DFT results

Task: estimate the PBE0 result for BMg₃N₃ (P6₃/mmc).
Answer: theoretical electronic band gap 3.3 eV

Task: estimate the r2SCAN, against HSE06's band edges result for Al_{Ga} in AlGaMgO₄ (P4₁22).
Answer: donor ionisation energy (EC − ED) 4.75 eV and distance of the deepest charge transition level from the closer band edge 0.85 eV

Q: What does DD-RSH-CAM with spin-orbit coupling give for monoclinic AlNbO₄?
A: The theoretical electronic band gap is 6.6 eV.

Task: estimate the r2SCAN+rVV10 result for Sb₃Te(001) surface (Cmcm).
Answer: E_surf 0.4 J/m^2

Task: estimate the r2SCAN+rVV10 result for BrCaS₂Sb (C2/m).
Answer: shear modulus of elasticity 20 GPa and elastic modulus 49 GPa

Task: estimate the r²SCAN result for GaHf27Zr26N54 (P-1).
Answer: magnetic moment per atom 0.0 Bohr magnetons per atom

Task: estimate the GGA-PBEsol result for Ge₂Nb₃ (P4/mbm).
Answer: shear modulus of elasticity 98 GPa and elastic modulus 252 GPa

Q: What does HSE06, of the electrons alone, at long wavelengths give for Ca₃Cu₁₂MgO₄₈Sn₁₆ (Fmm2)?
A: The index of refraction (n) is 2.053 and the Δn is 0.001.